Simulation summary

At the EAM (force field) level, MgZr2Al (P4/mmm) (remark: without LO-TO splitting) shows a highest-frequency Γ mode without LO–TO splitting of 292 cm⁻¹.